With r2SCAN+U, we obtain for F$_{5}$Mn$_{4}$O$_{3}$ (space group Imm2, orthorhombic) an elastic constant (C11) of 227 GPa, an elastic constant (C12) of 79.1 GPa, an elastic constant (C13) of 119 GPa, an elastic constant (C22) of 166 GPa, an elastic constant (C23) of 30.7 GPa and an elastic constant (C33) of 336 GPa.